First-principles data

crystal	space group	system	theory	result
CaTi$_{2}$Nb$_{4}$N$_{10}$	P2$_{1}$/m	He interstitial ($\mathrm{He_{i}}$)	r2SCAN	net cell magnetic moment change ΔM for one added He atom 0.00 μB
Ba3TaF11	Fmmm	-	r2SCAN+rVV10	volume 16 A^3/atom
MgHgSe$_{2}$	R$\bar{3}$m	-	r2SCAN	formation energy per atom -0.8 eV atom⁻¹
Cr3Mo2O12	Pbcn	-	HSE06	calculated direct gap E$_{g}$^dir 3.21 eV
Ba4ZnInNb2O12	P4/mmm	-	r2SCAN	net magnetization 0.0 μ_B/atom
MgCdSe2	I-42d	-	r2SCAN+rVV10	G 16 GPa; tensile modulus 43 GPa
Cu$_{2}$Nb$_{2}$Se$_{3}$S	P2$_{1}$/m	-	HSE06	calculated direct gap E$_{g}$^dir 0.11 eV; calculated E$_{g}$^SOC 0.00 eV
Ac$_{6}$AsS$_{5}$	P4/mmm	-	r2SCAN	surface energy of the most stable facet and termination 0.60 J m-2; work function Φ for the most stable facet and termination 1.60 eV
InTi4N3	P63/mmc	-	r2SCAN	G 144 GPa; tensile modulus 349 GPa
Pt$_{2}$Be	P$\bar{3}$m1	-	r2SCAN+rVV10	net magnetization 0.0 μ_B/atom
Ti$_{7}$SnNb$_{4}$O$_{26}$	P2/m	-	r2SCAN	density ρ 4.22 g/cc; signed distance to the hull of all other phases (positive above) 40 meV atom⁻¹; cohesive energy (E$_{coh}$) 6.58 eV atom⁻¹
Sr$_{3}$Mg$_{2}$As$_{2}$Te$_{2}$	R$\bar{3}$m	-	r2SCAN+rVV10	volume 30 A^3/atom